Calculated properties

Compound	Method	Remark	Thermochemical threshold at 0 K [eV]
the gas-phase dissociative electron attachment e⁻ + AsH2(NEtMe) → AsH(NEtMe)⁻ + H	B2GP-PLYP-D3(BJ)//ωB97X-D3(BJ)	not checked against measurements	1.87
the gas-phase dissociative electron attachment e⁻ + ReCl2 → ReCl⁻ + Cl	CCSD(T)//ωB97X-D3(BJ)	not checked against measurements	2.70
the gas-phase dissociative ionization e⁻ + MnCp(OH) → MnCp⁺ + OH + 2 e⁻	ωB97M-V//ωB97X-D3(BJ)	not checked against measurements	10.86
gas-phase dissociative ionization e⁻ + SiMe(NH2)2 → Si(NH2)2⁺ + CH3 + 2 e⁻	B2GP-PLYP-D3(BJ)//ωB97X-D3(BJ)	not checked against measurements	9.75